DFT results

Task: estimate the r2SCAN+rVV10 result for 2H-WTe2 (P63/mmc) (biaxial ε_∥ = +0.8%, (0001) plane).
Answer: a 3.567 angstrom, unit cell dimension c 14.16 angstrom, density 9.345 g/cm3, ⟨d_NN⟩ 2.728 angstrom, minimum first-shell distance around W 2.728 angstrom and first-shell W bond distance (max.) 2.728 angstrom
In the lab, unstrained WTe2 (Pmn21) shows a density of 9.4 g/cm³.

Q: What does MACE-MPA-0 (machine-learned potential) give for C15 NbCr2 (Fd-3m) (remark: without LO-TO splitting)?
A: The highest phonon wavenumber at q = 0 (without LO–TO splitting) is 302 1/cm.

Q: What does r2SCAN+D4 give for BiSbSeTe2 (C2/m) (remark: doubtful: it includes the strain energy of another functional's geometry)?
A: The formation energy from the elements is -0.27 eV per atom.

Q: What does DFT (r2SCAN) give for Zr4GeSi (I422) (-3% biaxial strain in the (100) plane)?
A: The unit cell dimension c is 5.193 angstrom, the density is 6.815 g/cm3, the ⟨d_NN⟩ is 2.728 angstrom, the minimum first-shell distance around Si is 2.597 angstrom, the first-shell Si bond distance (max.) is 2.833 angstrom and the lattice strain Δd/d_0 of the (100) planes is 1.903 %.

Q: What does hybrid DFT (HSE06) give for Mg2Cd2Hg2TeS5 (C2) (ε_[010] = +1.5%, uniaxial)?
A: The volume per atom is 26.3 Å³ per atom.

Q: What does hybrid DFT (HSE06) give for ordered Ga0.8Al0.2N (I-4)?
A: The calculated energy band gap is 3.50 eV.
Experiment gives Ga0.8Al0.2N (alloy, P63mc) an optical gap of 3.88 eV (film, 298 K, n-type, on sapphire, transmission cut-off near 320 nm, optical transmission).

Task: estimate the DFT-PBEsol result for ordered Mg0.75Zn0.25O (Pmm2).
Answer: formation energy from the elements -2.43 eV per atom

Task: estimate the MACE-MPA-0 (machine-learned potential) result for LaTiBiO6 (P312).
Answer: elastic modulus C44 45.24 GPa, Voigt-Reuss-Hill Poisson ratio ν_VRH 0.344, longitudinal sound velocity v_l (polycrystalline) 5.390 km/s, aggregate shear-wave velocity V_S 2.630 km/s and θ_D^el 359.9 K

Q: What does DFT-PBEsol give for BaGeO (R-3m)?
A: The elastic modulus C33 is 23.93 GPa, the elastic modulus C44 is 6.57 GPa, the Voigt-Reuss-Hill Poisson ratio ν_VRH is 0.293, the longitudinal sound velocity v_l (polycrystalline) is 2.954 km/s, the aggregate shear-wave velocity V_S is 1.597 km/s and the θ_D^el is 182.8 K.

Task: estimate the rVV10 result for HgAlSBr (P3m1).
Answer: wavenumber of the lowest-lying optical phonon at the Brillouin zone centre (negative if imaginary) 21.13 1/cm

Task: estimate the DFT-PBEsol result for Ti2ZnGa3 (R-3m) (cell parameters taken from Zr2ZnGa3).
Answer: density of states within about 0.2 eV of the Fermi energy 0.666 states/eV per atom, isotropically averaged Drude plasma energy 2.281 eV, intraband plasma frequency ω_p (E ∥ ab) 2.330 eV, intraband plasma energy for polarisation parallel to the c axis 2.178 eV, orientationally averaged ρλ figure of merit 22.39 10⁻¹⁶ Ω m² and bulk resistivity × MFP, basal plane 21.64 10⁻¹⁶ Ω m²

Q: What does SevenNet-l3i5 (machine-learned potential) give for Cd3Mg2STe4 (R3m)?
A: The formation energy from the elements is -0.67 eV per atom.

Q: What does hybrid DFT (HSE06) give for HfRhPdCu (Pmmm)?
A: The calculated energy band gap is 0.00 eV.

Q: What does DFT-PBEsol give for Hf4Sn2Bi5Sb (Fmm2)?
A: The longitudinal sound velocity v_l (polycrystalline) is 3.477 km/s, the aggregate shear-wave velocity V_S is 1.881 km/s and the θ_D^el is 214.2 K.

Q: What does DFT (LDA) give for WRu4Al3 (I4/mmm)?
A: The density of states within about 0.2 eV of the Fermi energy is 0.338 states/eV per atom.

Task: estimate the rVV10 result for ZrNb2WS8 (P3m1).
Answer: volume per atom 20.4 Å³ per atom

Task: estimate the SCAN+rVV10 result for Nb2VAl3 (C2/m) (remark: doubtful: the cell and its end members may not have kept one structure).
Answer: energy of mixing ΔE_mix (reference states: VAl and NbAl, both in space group Cmmm) 4.577 meV per atom

Q: What does hybrid DFT (HSE06) give for BaPdO3 (P6322)?
A: The calculated energy band gap is 3.38 eV.

Q: What does optB88-vdW give for CaCd2Zn2Te5 (R3m) (remark: doubtful: it includes the strain energy of another functional's geometry)?
A: The formation energy from the elements is -0.59 eV per atom.

Q: What does HSE03 give for LaAg4In (Cmmm)?
A: The wavenumber of the lowest-lying optical phonon at the Brillouin zone centre (negative if imaginary) is 36.33 1/cm.

Q: What does r2SCAN+D3(BJ) give for Rb2WOCl5 (I4mm) (ε_[001] = +1.5%, uniaxial)?
A: The density of states within about 0.2 eV of the Fermi energy is 0.416 states/eV per atom, the elastic strain energy is 0.297 meV per atom and the stress along the uniaxial loading direction (positive for tension) is 0.277 GPa.

Task: estimate the PET-OMAD-S (machine-learned potential) result for Ti4Mo (C2/m).
Answer: Voigt–Reuss–Hill shear modulus 41.84 GPa, E_VRH 112.3 GPa, Voigt-Reuss-Hill Poisson ratio ν_VRH 0.343, longitudinal sound velocity v_l (polycrystalline) 5.427 km/s, aggregate shear-wave velocity V_S 2.655 km/s and θ_D^el 351.8 K
In experiments on Ti0.8Mo0.2 (alloy, bcc (β), Im-3m), the Debye temperature is 305 K (calorimetric, low-temperature specific heat).

Q: What does hybrid DFT (HSE06) give for CdBe2S2Se (Imm2) (ε_[100] = -0.8%, uniaxial)?
A: The calculated minimum direct energy gap is 2.554 eV.

Q: What does DFT-PBEsol give for K2LiBi (Cmcm)?
A: The reciprocal of the direction-averaged inverse hole effective mass is 1.388 m₀, the Voigt–Reuss–Hill shear modulus is 8.19 GPa, the E_VRH is 20.56 GPa, the highest Gamma-point phonon wavenumber of the calculated cell is 418.9 1/cm, the Voigt-Reuss-Hill Poisson ratio ν_VRH is 0.255 and the longitudinal sound velocity v_l (polycrystalline) is 2.726 km/s.

Q: What does DFT-PBEsol give for CuNb2S5O (P1) (ε_[010] = +4.5%, uniaxial)?
A: The density of states within about 0.2 eV of the Fermi energy is 0.320 states/eV per atom, the elastic strain energy is 6.544 meV per atom and the stress along the uniaxial loading direction (positive for tension) is 2.256 GPa.

Q: What does DFT (r2SCAN) give for Sr2Ag3In (Cm)?
A: The volume per atom is 26.6 Å³ per atom.

Task: estimate the PBEsol0+SOC result for MgHfF6 (Fm-3m).
Answer: calculated minimum direct energy gap 10.50 eV

Q: What does SOGGA give for TiSnSe4 (P2221)?
A: The volume per atom is 27.2 Å³ per atom.

Q: What does DFT-PBEsol give for Cs2NaLiSe2 (P-4m2)?
A: The formation energy from the elements is -1.14 eV per atom.

Q: What does PET-MAD-S 1.6 (machine-learned potential) give for LiScAuAl (F-43m) (remark: without LO-TO splitting)?
A: The highest phonon wavenumber at q = 0 (without LO–TO splitting) is 367 1/cm.

Task: estimate the DFT-PBEsol result for ordered Ge0.5Si2.5C (R3m).
Answer: density of states within about 0.2 eV of the Fermi energy 0.215 states/eV per atom

Q: What does DFT-PBEsol give for CoNi2 (I4/mmm) ((001) plane strained biaxially by +1%, remaining dimensions unchanged)?
A: The wavenumber of the lowest-lying optical phonon at the Brillouin zone centre (negative if imaginary) is 187.5 1/cm.